1. Y4AsSe3 (space group Cmmm): SCAN+rVV10 near-Fermi-level density of states (DOS, window half-width ≈ 0.4 eV) 0.396 states/eV per atom
2. BaIr2 (space group P4_332, no. 212), neutral Ir vacancy (V(Ir)), 24-atom simulation cell: PBEsol near-Fermi-level density of states (DOS, window half-width ≈ 0.4 eV) 0.722 states/eV per atom
3. Sr2CrO3 (space group Immm, no. 71): PBEsol near-Fermi-level density of states (DOS, window half-width ≈ 0.4 eV) 0.318 states/eV per atom, DOS spin polarization near E_F 58.47 %, highest spin moment of any atom 2.466 μB
4. PdPt3Ge2 (space group Pmc2_1, no. 26), neutral Pd antisite on the Ge site (Pd(Ge)) (next to 4 Pd and 5 Pt), 24-atom simulation cell: HSEsol near-Fermi-level density of states (DOS, window half-width ≈ 0.4 eV) 0.318 states/eV per atom
5. Cr3Ge (space group Pm-3n), Ga substituting for Ge, 1 in 8: vdW-DF-cx near-Fermi-level density of states (DOS, window half-width ≈ 0.4 eV) 0.754 states/eV per atom
6. TaW2S4Se2, V substituting for Ta in a sheet, 1 in 5: HSE06 (remark: doubtful: the cells may be in different spin or electronic states, so their differences needn't come from the stated change) near-Fermi-level density of states (DOS, window half-width ≈ 0.4 eV) 0.120 states/eV per atom
7. Al2AsSb (space group Cm), neutral Al vacancy (next to 1 Al, 2 As and 4 Sb), 32-atom cell: OFR2 near-Fermi-level density of states (DOS, window half-width ≈ 0.4 eV) 0.337 states/eV per atom
8. InCrFBr2 (space group P4/mmm, no. 123): OFR2 near-Fermi-level density of states (DOS, window half-width ≈ 0.4 eV) 0.160 states/eV per atom, DOS spin polarization near E_F 98.85 %, highest spin moment of any atom 3.722 μB
9. SrZn3 (space group Pmmn, no. 59), Mg replacing Zn (Mg(Zn)) (site 1 of 2), with 4.17% magnesium: HSE03 near-Fermi-level density of states (DOS, window half-width ≈ 0.4 eV) 0.442 states/eV per atom
10. Ni2ZrGe2 (space group I4/mmm, no. 139), Si replacing Ge (Si(Ge)), 1 of 10 replaced: HSE12s near-Fermi-level density of states (DOS, window half-width ≈ 0.4 eV) 0.379 states/eV per atom
11. Sr3NbTi2O9 (space group P-3m1, no. 164): HSE12s near-Fermi-level density of states (DOS, window half-width ≈ 0.4 eV) 0.176 states/eV per atom
12. Ti2AlC MAX phase, Au replacing Al (Au(Al)), 1 of 8 replaced: PBEsol near-Fermi-level density of states (DOS, window half-width ≈ 0.4 eV) 0.488 states/eV per atom
13. post-perovskite calcium iridate, substitutional Bi on the Ir site, 1 of 6 replaced: BLYP near-Fermi-level density of states (DOS, window half-width ≈ 0.4 eV) 0.455 states/eV per atom
14. Fe2Co2PtNi (space group P3m1, no. 156): r2SCAN+rVV10 near-Fermi-level density of states (DOS, window half-width ≈ 0.4 eV) 0.587 states/eV per atom, DOS spin polarization near E_F -57.76 %, highest spin moment of any atom 3.100 μB
15. Ta4Mo3Ir (space group Pmmm, no. 47): HISS near-Fermi-level density of states (DOS, window half-width ≈ 0.4 eV) 0.409 states/eV per atom
16. Ca2Ni4AlGa3 (space group C222): PBEsol near-Fermi-level density of states (DOS, window half-width ≈ 0.4 eV) 0.584 states/eV per atom, ΔH_mix relative to CaNi2Ga2 (I4/mmm) and CaNi2Al2 (I4/mmm) 0.429 meV per atom
17. BaSrPdAg3Ga4 (space group I2_12_12_1, no. 24): PBEsol near-Fermi-level density of states (DOS, window half-width ≈ 0.4 eV) 0.544 states/eV per atom, ΔH_mix relative to Ba2PdAg3Ga4 (P-4m2) and Sr2PdAg3Ga4 (P-4m2) -0.132 meV per atom
18. MgY3Cu8 (space group Cm, no. 8), neutral Cu vacancy (V(Cu)) (site 1 of 4), 36-atom simulation cell: HSE12s near-Fermi-level density of states (DOS, window half-width ≈ 0.4 eV) 0.500 states/eV per atom
19. SrPd2Ga3 (space group P6/mmm, no. 191), Zr replacing Sr (Zr(Sr)), with 25% zirconium: r2SCAN+SOC near-Fermi-level density of states (DOS, window half-width ≈ 0.4 eV) 0.444 states/eV per atom
20. V5MoFe2 (space group I4/mmm, no. 139): mBEEF near-Fermi-level density of states (DOS, window half-width ≈ 0.4 eV) 0.619 states/eV per atom
21. Mo4Cr5 (space group I4/mmm, no. 139): SCAN near-Fermi-level density of states (DOS, window half-width ≈ 0.4 eV) 0.719 states/eV per atom
22. Ti3TaC2 (space group R-3m), B substituting for C (next to 6 Ti), 1 in 8: HSE06 near-Fermi-level density of states (DOS, window half-width ≈ 0.4 eV) 0.513 states/eV per atom
23. RuRhAlSi (space group F-43m, no. 216), neutral Al antisite on the Si site (Al(Si)), 32-atom simulation cell: PBEsol near-Fermi-level density of states (DOS, window half-width ≈ 0.4 eV) 0.278 states/eV per atom
24. Hf6PdAs2 (space group P31m, no. 157): r2SCAN+SOC near-Fermi-level density of states (DOS, window half-width ≈ 0.4 eV) 0.560 states/eV per atom